First-principles data

HSE06 (partly with r2SCAN force constants) + T-matrix predicts that Sb on C's site in 4H-SiC (P63mc) (4H polytype, hexagonal (h) C site, neutral, 1 unpaired electron) (remark: not checked against measurements; leaves out scattering by the defect's spin or reorientation; from a small supercell, whose images affect the defect strongly) has a resonance frequency for phonon scattering of 3.6 THz.